First-principles data

Compound & Symmetry & System & Theory & Result \\
\hline
TaNb3V2C6 (tantalum niobium vanadium carbide) & C2/m & (100) surface, 13.8 Å film & DFT (r2SCAN) & surface energy γ 3.10 J m-2 \\
YSc3InN5 (yttrium scandium indium nitride) & Imm2 & - & PET-OMAD-S (machine-learned potential) & lowest optical phonon frequency at Γ (imaginary shown as negative) 103.8 1/cm \\